According to transition-state theory on HSE06-D3(BJ)//r²SCAN+rVV10 (no better than guessing on published processes), the initial uptake of bis(acetylacetonato)dioxomolybdenum with no inhibitor on Si(100)-(2×1), with one H on each dimer atom versus amorphous Si3N4 with 4.3 NH2 and 4.3 NH per nm² (10 Pa precursor partial pressure) (remark: r2SCAN+rVV10 missed its lab check on sticking probabilities; first steps on ideal surfaces, not a film's selectivity; one patch of a glass that a learned potential made; the slab has a lower form; this approach missed its lab check on selectivity; uptake on Si3N4 may be too low) has a log10 of the uptake rate on H-terminated Si over that on Si3N4 (150 °C) of -4.4, a log10 of the uptake rate on H-terminated Si over that on Si3N4 (250 °C) of -4.4 and a log10 of the uptake rate on H-terminated Si over that on Si3N4 (350 °C) of -3.7.